Cs3 Er1 O3 [C2/m]
functional: r2SCAN+rVV10
volume per atom: 25.9 Å³/atom

Cu1 In2 Mg1 [Cmcm]
functional: r2SCAN+rVV10
volume per atom: 19.8 Å³/atom